Simulation summary

Formula & Symmetry & Case & Functional & Remark & Isotropic ¹¹⁵In hyperfine coupling a [MHz] & Axial ¹¹⁵In hyperfine coupling b (A∥ = a + 2b) [MHz] \\
\hline
bixbyite In2O3 & Ia-3 & Ti on In's site next to interstitial O, charge +2, spin 1/2, on the In site with 6 O at a mean 2.19 Å, about C1 symmetry, nucleus: In with 6 O at 2.10 to 2.31 Å, 4.52 Å from the atom with the most spin & DD-PBE0 on HSE06 geometries & the isotropic part lacks core polarization & -11.1 & -0.12 \\